r2SCAN+rVV10//rev-vdW-DF2 gives CHCCHC adsorbed on Ru(10-11) (remark: the same calculation in rev-vdW-DF2 missed its lab check) a formation energy (against CH4(g) and H2(g)) of 3.67 eV.
rev-vdW-DF2 gives MoCp(CO)(NO) adsorbed on Mo(110) (remark: this method missed its lab check) a formation energy (against Mo(s), CH4(g), H2O(g), NH3(g) and H2(g)) of 4.82 eV.
HISS gives substitutional F at the O site in amorphous InGaZnO₄ (in place of an O atom that was bonded to Ga at 1.89 and 1.89 Å and In at 2.20 Å, Fermi level at the bottom of the conduction band, with 1/2 F₂ and 1/2 O₂ as references) (remark: a learned potential made the glass; not checked against measurements; one site in one model) a formation energy (charge +1) of -0.49 eV and a formation energy (charge -1) of 0.26 eV.